{"compound": "MnFePtAl", "space_group": "F-43m", "method": "MACE-MPA-0 (machine-learned potential)", "remark": "without LO-TO splitting", "highest zone-center phonon [cm⁻¹]": 303}